Calculated properties

| formula | space group | method | result |
|---|---|---|---|
| K2S2O8 | P-1, No. 2 | HSE06 | calculated band gap 6.32 eV |
| KRa2NpO6 | I4/m, No. 87 | r2SCAN | volume 18.2 Å³ per atom |
| TlBS2 | Cc, No. 9 | PBE | energy of formation -0.46 eV per atom |
| NbI2Br2 | P-1, No. 2 | r2SCAN+D4 | net moment 0.00 μB per atom |